Calculated properties

| Formula | Space group | Functional | Remark | Total magnetic moment per atom [Bohr magnetons per atom] |
|---|---|---|---|---|
| Li₁₁NiV₃O₁₀F₅ | C2 | r2SCAN+U | the magnetic order is undecided | 0.03 |
| CaLa₂Y | R3̄m | DFT (r2SCAN) | - | 0.00 |